With HSEsol, we obtain for monoclinic ordered SnS₀.₅Te₀.₅ (space group Pm, No. 6) (lattice parameters set to Ge₂STe values) a calculated VBM–CBM gap of 0.0 eV.
Calculations on InGaO3 (space group P63/mmc) with r2SCAN yield a hole effective mass (harmonic mean over directions) of 1.599 m₀.